Computed values

Within r2SCAN, monoclinic HfIr₃CoRh₂As₄ [Pm, #6] (remark: doubtful: it includes the strain energy of another functional's geometry) is found to have a formation energy referenced to the Amm2 phases of HfIr₃Rh₃As₄ and HfIr₃Co₃As₄ of 9.026 meV/atom.